First-principles data

amorphous HfO2 with 6.7×10¹⁴ OH/cm², trichloro(propyl)silane adsorbed, 1.19 nm² surface unit cell, gas-phase pressure of 10 Pa
functional: transition-state theory on optB88-vdW//r2SCAN+rVV10
remark: not checked against measurements; includes a rearrangement of the surface; one patch of a glass that a learned potential made
log10 of the equilibrium fractional coverage by the intact molecule, ignoring reactions (250 °C): -6.8

NH-terminated TiN(111) (a full NH monolayer on the sites of the next N layer), reaction Mo(CO)6 → Mo(CO)5* + CO, supercell area of 0.93 nm²
functional: rev-vdW-DF2//r2SCAN+rVV10
remark: r2SCAN+rVV10 missed its lab check on barriers; a lower path may exist
activation barrier (from the adsorbed state): 1.30 eV
transition-state energy (relative to the separated reactants): 0.93 eV

bare Ru(0001), reaction Ru(EtCp)2 → C14H17Ru* + H* (by C-H scission; Ru(EtCp)2 = bis(ethylcyclopentadienyl)ruthenium) at a full inhibitor layer of CF3C2H4SH (bound by CF3C2H4SH → C3H4SF3* + ½ H2; 5.7 per nm²), 1.57 nm² cell
functional: optB88-vdW//r2SCAN+rVV10
remark: not checked against measurements; from a constrained structure, not a true saddle
transition-state energy (relative to the separated reactants): 6.49 eV
activation barrier (from the adsorbed state): 7.24 eV
shift of the transition-state energy by the inhibitor (inhibited less uninhibited surface, each at its best site): 8.17 eV

SiOCH, modeled as methylated amorphous SiO2 with 2.8 Si-CH3 and 1.4 OH per nm², reaction Ru(tmm)(CO)3 → Ru(tmm)(CO)2* + CO (Ru(tmm)(CO)3 = tricarbonyl(trimethylenemethane)ruthenium) at a full inhibitor layer of (3-aminopropyl)triethoxysilane (bound by APTES + H* → SiC7H18NO2* + C2H6O; 0.7 per nm²), supercell area of 1.45 nm²
functional: rev-vdW-DF2//r2SCAN+rVV10
remark: not checked against measurements; one patch of a glass that a learned potential made; the slab may have a lower form
transition-state energy (relative to the separated reactants): 1.35 eV
activation barrier (from the adsorbed state): 1.96 eV
shift of the transition-state energy by the inhibitor (inhibited less uninhibited surface, each at its best site): 0.14 eV
reaction energy (from the separated reactants to the adsorbed products): 1.32 eV
reaction energy (from the separated reactants to the separated products): 1.48 eV

bare (111) face of copper, reaction C2H5S2* → C2H5S* + S* at a full inhibitor layer of 1,2-ethanedithiol (bound by ethanedithiol → C2H5S2* + ½ H2; 6.1 per nm²), supercell area of 1.48 nm²
functional: r2SCAN+rVV10
remark: a surface atom is also pulled from its site
Bader charge of the reacting Cu atom at the transition state: 0.47 e
Bader charge of the reacting C atom at the transition state: -0.13 e
Bader charge of the reacting S atom at the transition state: -0.58 e

bare (110) face of tungsten, reaction C8H18O3P* → C8H18O2P* + O* at a full inhibitor layer of octylphosphonic acid (bound by OctPO3H2 → PC8H18O3* + ½ H2; 5.4 per nm²), supercell area of 1.48 nm²
functional: optB88-vdW//r2SCAN+rVV10
remark: r2SCAN+rVV10 missed its lab check on layers' densities and losses; an unconfirmed saddle; the saddle covers only part of the step
activation barrier: 0.98 eV